1. ZrTa3C4 [Pmmm]: PBEsol energy of formation -0.76 eV/atom
2. SnRh3 [P63/mmc]: rSCAN energy of formation -0.28 eV/atom
3. Cu2MgAu [P4/mmm]: PBEsol energy of formation -0.21 eV/atom
4. AuLa2O2 [I4/mmm]: r²SCAN+rVV10 energy of formation -2.84 eV/atom